Simulation summary

Compound & Space group & System & Functional & Remark & E$_f$ [eV] \\
\hline
Zr2TiNb3N6 & P3m1 & neutral Ti-on-Nb antisite (site 2 of 3), 48-atom cell, from the pure elements & HSE06 hybrid DFT & doubtful: it includes the strain energy of another functional's geometry & -0.63 \\